Calculated properties

1. Cu6SnSi in Pmm2: DFT-r2SCAN unscreened free-carrier plasma energy ħω_p 6.78 eV, minimum unscreened plasma energy over polarizations 6.32 eV, lowest plasmon excitation energy 15.65 eV, solar energy absorption of an opaque layer 32 %, visible transmittance T_vis at a film thickness of 10 nm 24 %, width of the energy range where the principal components of Re ε differ in sign 0.00 eV
2. Zn4Pd8Sr in I4/mmm: DFT-r2SCAN unscreened free-carrier plasma energy ħω_p 4.43 eV, minimum unscreened plasma energy over polarizations 4.34 eV, localised surface plasmon Q factor (−ε_1/ε_2) for 633 nm light 0.26, solar energy absorption of an opaque layer 39 %, visible transmittance T_vis at a film thickness of 10 nm 28 %, width of the energy range where the principal components of Re ε differ in sign 0.00 eV
3. TcBe8Al3 in P3m1: DFT-r2SCAN unscreened free-carrier plasma energy ħω_p 3.13 eV, minimum unscreened plasma energy over polarizations 1.81 eV, lowest plasmon excitation energy 19.59 eV, solar energy absorption of an opaque layer 42 %, visible transmittance T_vis at a film thickness of 10 nm 16 %, width of the energy range where the principal components of Re ε differ in sign 0.00 eV
4. Th2IrI2 in C2/m: r2SCAN+rVV10 unscreened free-carrier plasma energy ħω_p 2.33 eV, minimum unscreened plasma energy over polarizations 0.55 eV, lowest plasmon excitation energy 15.13 eV, solar energy absorption of an opaque layer 66 %, visible transmittance T_vis at a film thickness of 10 nm 59 %, width of the energy range where the principal components of Re ε differ in sign 0.11 eV